Simulation summary

| Formula | Space group | Functional | Electron effective mass [electron masses] |
|---|---|---|---|
| monoclinic La$_4$S$_5$O | Cm, monoclinic | DFT-PBE | 0.91 |
| tetragonal Ca$_2$TiGeN$_4$ | I$\bar{4}$, tetragonal | TPSS | 1.05 |